Within r2SCAN meta-GGA, Sn2Rh3Ca (space group #183) is found to have a shear modulus μ of 61.9 GPa, a Young's modulus of elasticity of 158 GPa, a lateral contraction ratio ν of 0.28, a crystallographic density Dx of 8.14 g cm⁻³, a bulk modulus of elasticity of 116 GPa and a universal anisotropy factor AU of 0.10.
Co3ScSi7 (space group #167) was studied in r2SCAN meta-GGA, where its shear modulus μ equals 127 GPa, its Young's modulus of elasticity equals 306 GPa, its lateral contraction ratio ν equals 0.21, its crystallographic density Dx equals 4.97 g cm⁻³, its bulk modulus of elasticity equals 173 GPa and its universal anisotropy factor AU equals 0.05.